DFT results

Calculations on an O vacancy plus 2 extra H atoms near the interface between (001)-oriented bixbyite In2O3 and an amorphous Al2O3 overlayer (at a depth of 2.4 Å from interface 1 in bixbyite In2O3) with r²SCAN (remark: one site in one model; a metastable level in HSE06; the passivant doesn't stay bonded at the defect; its depth differs with its charge; the same calculation in HSE06 missed its lab check) yield an ε(+3/+2) − E_VBM of bixbyite In2O3 of 0.75 eV.